Formula  Symmetry  Case  Method  Remark  Result
3C-carborundum  -  Au substitutional on C (Au_C), +1 charge state, 1 × 10²⁰ defects per cm³, excluding phonon scattering by free carriers  r2SCAN + T-matrix and Boltzmann transport  this method missed its lab check on dopants that give free carriers; the defect's scattering is probably a little low; rough, as its electronic state depends on the k-points  average inverse relaxation time for phonon-defect scattering at 2 THz (force-constant change ΔK only) 0.20 ns⁻¹; average inverse relaxation time for phonon-defect scattering at 3 THz (force-constant change ΔK only) 1.3 ns⁻¹; average inverse relaxation time for phonon-defect scattering at 4 THz (force-constant change ΔK only) 6.0 ns⁻¹; average inverse relaxation time for phonon-defect scattering at 6 THz (force-constant change ΔK only) 130 ns⁻¹; average inverse relaxation time for phonon-defect scattering at 8 THz (force-constant change ΔK only) 170 ns⁻¹; average inverse relaxation time for phonon-defect scattering at 12 THz (force-constant change ΔK only) 130 ns⁻¹
one calcium atom on an unsupported 1T-phase PtSe2 monolayer with one selenium vacancy on the upper side  -  -  RPBE on r2SCAN+rVV10 geometries  the same calculation in r2SCAN+rVV10 missed its lab check  E_bind at the most favourable binding site, free-atom reference, positive when bound 3.19 eV; transition-state energy for penetration relative to the free atom -1.46 eV; energy of the lowest-energy site referenced to the adatom on the pristine sheet -1.30 eV; transition-state energy for passing through the sheet, relative to an adatom on the pristine sheet 0.44 eV
m-Hf0.5Zr0.5O2 (001) slab in vacuum (P21/c, 6 cation layers)  -  Hf and Zr alternating by plane, 2×1 in-plane cell, bare surfaces, substitutional Ba on Hf (1) and O vacancies (1) per 53 Å² cell, dopants in the middle of the film  r2SCAN+rVV10  not checked against measurements; its sign can depend on which middle layer the dopants took  doping-induced shift in the vacuum-level offset (high-E_vac side minus low-E_vac side, as assigned before doping) -0.60 eV
prereaction complex for gas-phase formation of PtF2(CO)2 and HCl from PtClF(CO)2 and HF by protonolysis  -  singlet state  ωB97M-V//ωB97X-D3(BJ)  not checked against measurements  enthalpy change from the free reactants at 298 K -44.2 kJ mol⁻¹
defect complex of an oxygen vacancy and an added fluorine atom near the a-La2O3/a-SiO2 heterointerface  -  a-La2O3 side of interface 1, d = 2.4 Å  HSE06 hybrid DFT  one site in one model; the glass itself may hold the carrier; includes a wider rearrangement of the stack; this method missed its lab check  0/-1 trap level above the valence band edge of amorphous La2O3 4.30 eV
clean Si0.25Ge0.75(001)-2×1  -  band of the Si-H stretch of SiH bonded to two Ge and Si (one mode per cell) at the reacting site after the step BH3(g) → BH2* + H* (at the two atoms of one dimer (bare Si and bare Si)), 2.5 nm² cell  rev-vdW-DF2  the product may have lower forms  mean bond length ⟨r⟩ of the stretching bonds 1.514 Å
bare GaN(10-10)  -  I atom (bonded to Si, and to Ga of the surface; one of 2 alike) of intact adsorbed SiH2I2, coverage 1.01 per nm²  r2SCAN ΔSCF on r2SCAN+rVV10 geometries  not checked against measurements; at best metastable, as a reacted form is lower  chemical shift ΔEb of the iodine 3d5/2 binding energy relative to iodine bonded to silicon in SiH2I2 vapour -0.21 eV; I 3d5/2 BE shift, initial-state part (reference: I bonded to Si in gas-phase SiH2I2) 1.34 eV; final-state relaxation contribution to the I 3d5/2 chemical shift from iodine bonded to silicon in the free SiH2I2 molecule -1.55 eV
OH/H co-terminated Ge(100)-(2×1), one of each per dimer, OH aligned on one side of the row  -  recoil ejection of H from the surface, single trajectory, H bonded to 1 surface Ge atom and 0.66 Å lower than the highest atom, given 3.303 eV of kinetic energy along the outward normal, 1.28 nm² supercell, T = 0 K  r2SCAN molecular dynamics  -  peak magnitude of the restoring force acting on the H recoil 2.66 eV/Å; hydrogen height increase Δh at peak force 0.53 Å; angle between the flight direction and the surface normal as the H comes clear 28 deg; lateral kinetic energy of the H atom as it clears the surface 0.05 eV; instantaneous kinetic energy of the substrate atoms as the H breaks clear 0.03 eV; maximum substrate atom displacement at the moment of H escape 0.04 Å
vacant O site near the boundary between non-crystalline La2O3 and non-crystalline HfO2  -  d = 0.5 Å from interface 1 into a-La2O3, first shell 1 Hf / 3 La  HSE06 hybrid DFT  one site in one model; this method missed its lab check  isotropic 177Hf hyperfine parameter at the most spin-polarized atom in charge state +1 135.4 MHz
gallium monophosphide  -  Cd substitutional on Ga adjacent to a Te substitutional on P (Cd_Ga–Te_P), minimum-energy configuration at every charge state  DD-r2SCAN  not checked against measurements  relaxation volume ΔV_rel of the 0 charge state 23.4 Å³; slope of the defect formation energy versus biaxial strain in the (001) plane (tensile positive) for charge state 0 -152 meV/%; strain derivative of the defect formation energy for uniaxial stress along [110] (tensile strain positive), charge state 0, minimum over defect orientations -83 meV/%; rate of change of the formation energy with uniaxial-stress tensile strain along [110], q = 0, highest value over orientations -66 meV/%
gallium monoarsenide  F-43m  undissociated screw dislocation, Burgers vector 1/2⟨110⟩, line along ⟨110⟩, core structure: shuffle set, in the middle of a six-membered ring, dipole array with cores 20 Å apart  dielectric-dependent r2SCAN hybrid on r2SCAN geometries  the same calculation in r2SCAN missed its lab check; the lowest core is split in two, so its energy depends on the cell  excess core energy per unit length over the most stable r2SCAN core structure 0.077 eV/Å
2H-MoSe2  P63/mmc  Sc on Mo's site  r2SCAN+rVV10  this charge state isn't settled  Bader charge on Sc for defect charge state q = 0 1.62 e; Bader charge on Sc for defect charge state q = -1 1.61 e